Simulation summary

Ba2HfZrO6 (P4/mmm, tetragonal), at 3 GPa | GLLB-SC (remark: doubtful: the result may have an error that comes from the set-up or the analysis) | electron band mass: 0.56 mₑ
β-Ge3N4 (P63/m) | PBEsol | electron band mass: 0.25 mₑ